DFT results

1. monoclinic Ag4ClI3 [Cm], at a pressure of 0.5 GPa: GFN1-xTB (tight binding) calculated lowest direct band-gap energy E_dir 2.493 eV
2. monoclinic PbSi3C2Ge2 [Cm]: PBEsol electronic density of states near the Fermi level (within about 0.2 eV) 0.298 states/eV per atom